Simulation summary

GeNi3Pd2Si3 (Amm2) | DFT (r2SCAN) | calculated Eg: 0.00 eV
RuAs3 (P-1), (001) surface, 11.6 Å film | HLE16 | calculated Eg: 0.00 eV
AuIn3Ni2Y3 (P-62m) | DFT (r2SCAN) | calculated Eg: 0.00 eV
CsI2Br (Pnma), (001) surface, 14.5 Å film | hybrid DFT (HSE06) | calculated Eg: 3.07 eV